DFT results

Q: What does PBEsol give for Ca substituting for Gd in GdCu4In (F-43m) (1 in 4)?
A: The lattice constant a is 7.156 Å, the average nearest-neighbor distance at the 16-coordinate dopant site is 3.001 Å and the lattice volume change on a per-atom basis is -0.069 %.

Task: estimate the r2SCAN result for substitutional scandium on the calcium site (Sc_Ca) in ordered Sr0.5Ca0.5Si2 (P-3m1) (1 in 4).
Answer: lattice constant a 3.934 Å, c-axis lattice parameter 9.771 Å, average nearest-neighbor distance at the 6-coordinate dopant site 2.919 Å and lattice volume change on a per-atom basis -2.575 %

Q: What does r2SCAN give for Sc4AsTe3 (Cmmm)?
A: The lattice constant a is 8.262 Å, the length of lattice vector b is 11.60 Å and the c-axis lattice parameter is 4.060 Å.

Q: What does r2SCAN give for CuPd12Sb3 (P4/mmm)?
A: The lattice constant a is 3.994 Å and the c-axis lattice parameter is 15.79 Å.